{"compound": "SiO2(0001) (α-quartz, 9.7 geminal SiOH/nm²)", "system": "etch step (*O)2SiF2 + HCl(g) + H2O(g) → (*O)SiClF2 + *OH + H2O(g) (HCl breaking the Si-O back bond, with H2O as the proton's relay), supercell cross-section 1.44 nm²", "method": "RPBE//r2SCAN+rVV10", "remark": "not checked against measurements; a proton is already shared or passed in the adsorbed state", "energy of co-adsorption of both molecules prior to reaction (exothermic negative) [eV]": -0.40}